First-principles data

Calculations on an unsupported (111) film with a thickness of 1.18 nm, made of molybdenum (Im-3m) (slab of 13 atomic layers, ordered H adlayer (5.8 atoms/nm²) on the top surface) with r2SCAN meta-GGA yield an adsorption height of H relative to the highest film atom of 0.96 Å and a shortest H–Mo adsorbate–substrate distance of 1.88 Å.
With r2SCAN meta-GGA, we obtain for an unsupported (110) film with a thickness of 2.94 nm, made of molybdenum disilicide (I4/mmm) (slab of 13 atomic layers, ordered H adlayer (5.6 atoms/nm²) on the top surface) an adsorption height of H relative to the highest film atom of 1.68 Å and a shortest H–Mo adsorbate–substrate distance of 1.74 Å.